Computed values

hybrid DFT (HSE06) predicts that C(N)[0] (site 2 of 3) in V2Ti4C3N3 (space group P3m1, trigonal) (48-atom simulation cell, with respect to the elemental phases) (remark: doubtful: it includes the strain energy of another functional's geometry) has a formation energy of 1.26 eV.

hybrid DFT (HSE06) predicts that V(O)[0] (next to 1 Zr) in ZrLa6O12 (space group R-3, rhombohedral) (38-atom simulation cell, with respect to the elemental phases) (remark: doubtful: it includes the strain energy of another functional's geometry) has a formation energy of -2.10 eV.

DFT (LDA) predicts that Ga(Si)[0] (3-fold site) in GaY3Si3 (space group Imm2, orthorhombic) (35-atom simulation cell, with respect to the elemental phases) (remark: doubtful: it includes the strain energy of another functional's geometry) has a formation energy of -0.14 eV.

DFT-PBEsol gives Mg(Ba)[0] in Ag7MgBa2 (space group P-4m2, tetragonal) (30-atom simulation cell, with respect to the elemental phases) a formation energy of 1.47 eV.

DFT-PBEsol gives V(Ti)[0] in Hf2TiC2N (space group P3m1, trigonal) (24-atom simulation cell, with respect to the elemental phases) a formation energy of 6.89 eV.

PET-OMat-S+D3(BJ) (machine-learned potential) predicts that Ta(i)[0] in TaTe3 (space group P21/m, monoclinic) (32-atom cell, Ta-rich growth conditions) has a formation energy of 0.67 eV.

hybrid DFT (HSE06) predicts that a neutral Sn vacancy in SnMoSe4 (space group Cm) (36-atom cell, from the pure elements) (remark: doubtful: it includes the strain energy of another functional's geometry) has a formation energy of 1.29 eV.

hybrid DFT (HSE06) gives V(In)[0] in InCuTe2 (space group R3m, rhombohedral) (28-atom simulation cell, with respect to the elemental phases) (remark: doubtful: it includes the strain energy of another functional's geometry) a formation energy of 2.21 eV.

r2SCAN+rVV10 predicts that C(i)[0] in Mo8Nb (space group I4/mmm, tetragonal) (27-atom cell, Nb-rich growth conditions) (remark: doubtful) has a formation energy of 1.06 eV.

DFT-PBEsol predicts that P(i)[0] in PdPt4CrP (space group P4/mmm, tetragonal) (28-atom simulation cell, with respect to the elemental phases) has a formation energy of 1.96 eV.

r2SCAN+D3(BJ)-ATM+SOC predicts that In(Ga)[0] (site 3 of 3) in SnGa4In3Ba2 (space group P-4m2, tetragonal) (30-atom simulation cell, with respect to the elemental phases) (remark: doubtful: it includes the strain energy of another functional's geometry) has a formation energy of 0.00 eV.

DFT-PBEsol gives a neutral Ga vacancy (site 3 of 3) in La2Ir3AgGa4 (space group P-4m2) (30-atom cell, from the pure elements) a formation energy of 1.84 eV.

DFT-PBEsol gives V(Au)[0] (next to 5 Au, 4 In and 1 Sn) in SnIn2Au6 (space group C2/m, monoclinic) (27-atom simulation cell, with respect to the elemental phases) a formation energy of 0.31 eV.

MACE-MPA-0 (machine-learned potential) predicts that V(As)[0] (next to 4 In) in Ga5In3P5As3 (space group Pmm2, orthorhombic) (32-atom simulation cell, with respect to the elemental phases) has a formation energy of 1.69 eV.

hybrid DFT (HSE06) predicts that a neutral Ge-on-Te antisite (site 2 of 2) in Sc8Ge3BiTe4 (space group R-3m) (32-atom cell, from the pure elements) (remark: doubtful: it includes the strain energy of another functional's geometry) has a formation energy of 1.95 eV.

DFT-PBEsol predicts that V(B)[0] in Ir5La2B4 (space group Fmmm, orthorhombic) (33-atom simulation cell, with respect to the elemental phases) has a formation energy of 1.22 eV.

MACE-MPA-0 (machine-learned potential) predicts that a neutral In interstitial in MgCdIn4O8 (space group R3m) (28-atom cell, from the pure elements) has a formation energy of 3.49 eV.

hybrid DFT (HSE06) gives V(Ti)[0] in Ti6CN (space group P-31c, trigonal) (48-atom simulation cell, with respect to the elemental phases) (remark: doubtful: it includes the strain energy of another functional's geometry) a formation energy of 4.11 eV.

DFT (r2SCAN) gives V(La)[0] in Bi2Sc2La2P (space group I4/mmm, tetragonal) (35-atom simulation cell, with respect to the elemental phases) a formation energy of 1.88 eV.

rMS-RPBEl gives V(Sc)[0] (site 1 of 2) in Pt12HfSc3 (space group P4/mmm, tetragonal) (32-atom simulation cell, with respect to the elemental phases) (remark: doubtful: it includes the strain energy of another functional's geometry) a formation energy of 5.78 eV.

DFT-PBEsol gives Ge(C)[0] (site 2 of 2) in Ge3Si2C3 (space group Fmm2, orthorhombic) (40-atom simulation cell, with respect to the elemental phases) a formation energy of 0.21 eV.

SevenNet-0 (machine-learned potential) predicts that a neutral Se vacancy (site 1 of 3) in Zn6SSe5 (space group Pmm2) (24-atom cell, from the pure elements) has a formation energy of 3.57 eV.

PET-OMAD-S (machine-learned potential) predicts that Al(Ag)[0] (site 5 of 5) in AlZn3Ag12 (space group P4/mmm, tetragonal) (32-atom simulation cell, with respect to the elemental phases) has a formation energy of -0.12 eV.

hybrid DFT (HSE06) gives H(i)[0] in ordered CdS0.2Te0.8 (space group Cm, monoclinic) (30-atom simulation cell, with respect to the elemental phases) (remark: doubtful: it includes the strain energy of another functional's geometry) a formation energy of 2.06 eV.